First-principles data

r²SCAN+rVV10 predicts that monoclinic La$_{6}$NiOs$_{2}$Br$_{3}$ (C2/m) has a bare intraband plasma frequency ħω_p of 2.48 eV, a smallest principal Drude plasma energy ħω_p of 0.79 eV, a lowest plasmon energy of 10.78 eV, a solar-weighted absorptance of an optically thick sample of 59 %, a visible light transmission (VLT) through a 10 nm film of 38 % and a hyperbolic bandwidth of 0.03 eV.

r²SCAN predicts that hexagonal VIrGa (P$\bar{6}$2m) has an abs(m$_{spin}$) on V (SOC) of 0.79 μ_B.

r²SCAN shifted to the HSE06 gap + spin-orbit coupling gives trigonal Cs$_{3}$PbGe$_{2}$Br$_{9}$ (P$\bar{3}$m1) a n$_{∞}$ of 2.50, a high-frequency dielectric constant of 6.26, a refractive index at a wavelength of 589 nm of 2.80, a long-wavelength birefringence of 0.005, an optical anisotropy Δn (589 nm) of 0.021 and a direct absorption edge (α = 1 μm⁻¹) of 1.00 eV.

r²SCAN predicts that monoclinic Sr$_{2}$RhIrO$_{6}$ (C2/m) has a heat of formation of -1.86 eV atom⁻¹.